Task: estimate the GGA-PBEsol result for tetragonal intermetallic Zr4PtCu (I422).
Answer: volume 19.0 Å³ per atom

Task: estimate the PET-OMat-S (machine-learned potential) result for trigonal Ga3Y4BN8 (P3m1).
Answer: lowest optical phonon at the zone centre (negative if imaginary) -327.4 cm⁻¹

Q: What does GGA-PBEsol give for tetragonal MgAg2GeSe4 (I-42m)?
A: The volume is 25.3 Å³ per atom.

Q: What does LDA give for rhombohedral intermetallic MoW6Al (R-3m)?
A: The volume is 15.3 Å³ per atom.

Q: What does GGA-PBEsol give for orthorhombic Ti8P2Sb5As (Fmm2)?
A: The formation energy is -0.68 eV per atom.

Task: estimate the GGA-PBEsol result for tetragonal TiGeO4 (P-4m2).
Answer: mean electron effective mass 0.36 electron masses

Q: What does MACE-MPA-0 (machine-learned potential) give for orthorhombic intermetallic Y4CuAuZn2 (Pmm2)?
A: The lowest optical phonon at the zone centre (negative if imaginary) is 30.99 cm⁻¹.

Task: estimate the optB88-vdW result for orthorhombic manganese gallium silicide (MnGaSi) (Pnma).
Answer: theoretical smallest direct gap 0.567 eV